{"formula": "rutile-type iridium oxide(100) slab", "case": "film 17.9 angstroms in thickness", "xc": "GGA-PBEsol", "average nearest-neighbor distance ⟨d_NN⟩ [angstrom]": 1.953, "film thickness measured between the outermost atomic centers [angstrom]": 17.61, "closest atom–atom distance [angstrom]": 1.942}
{"formula": "Ga3AlN4(010) slab", "sg": "Cm", "case": "film 4.7 angstroms in thickness", "xc": "LDA", "surface energy per unit area [J/m²]": 2.3}
{"formula": "HfC (hafnium carbide)", "sg": "P6_3mc", "case": "(11-20) surface, film 9.4 angstroms in thickness", "xc": "GGA-PBE", "electron affinity [eV]": 2.8}
{"formula": "Na2PtH6", "sg": "Fm-3m", "case": "Na-site Pb, 1/8 substitution", "xc": "vdW-DF-C09", "remark": "doubtful", "total spin magnetic moment of the cell [μ_B]": 0.325, "max. atomic spin moment m_s [μ_B]": 0.019}
{"formula": "MnZnS2", "sg": "P4/mmm", "case": "(110) surface, 9.8 Å film", "xc": "r²SCAN", "magnetic moment per atom [μ_B/atom]": 1.2}
{"formula": "CoPdSi2(001) slab", "sg": "P2_1", "case": "film 13.8 angstroms in thickness", "xc": "r²SCAN", "density of states at the Fermi level [states/eV per atom]": 0.371}
{"formula": "Bi2Sb2STe5", "sg": "Pm", "xc": "PBE+D3(BJ)", "E_form [eV per atom]": -0.2}
{"formula": "TiSi (titanium monosilicide)", "sg": "Cmmm", "case": "(100) surface, film 7.2 angstroms in thickness", "xc": "LDA", "average nearest-neighbor distance ⟨d_NN⟩ [angstrom]": 2.598, "film thickness measured between the outermost atomic centers [angstrom]": 5.420, "closest atom–atom distance [angstrom]": 2.564}